{"formula": "c-BN", "case": "B-site Ru (RuB), in the q = +1 charge state", "xc": "r2SCAN", "Ru–N distance to the 4 nearest N neighbors [Å]": 1.84, "stretching force constant between ruthenium and each of its 4 nearest nitrogen atoms [eV/Å²]": 25.0}